DFT results

transition-state theory on r2SCAN+rVV10 gives the reaction [CH3O3S]* + HfCl4 → Cl* + [CH3O3S]HfCl3 at a full inhibitor layer of methanesulfonic acid (bound by MeSO3H + OH* → CH3SO3* + H2O; 3.4 per nm²) on amorphous SiO2 with 4.1 OH per nm² (1.45 nm² cell, gas at 10 Pa) (remark: not checked against measurements; one patch of a glass that a learned potential made; the slab has a lower form; with estimated vibrations) a base-10 logarithm of the product desorption rate constant in s⁻¹ at 250 °C of 8.6 and a log10 of the reactive sticking coefficient at 250 °C of -6.5.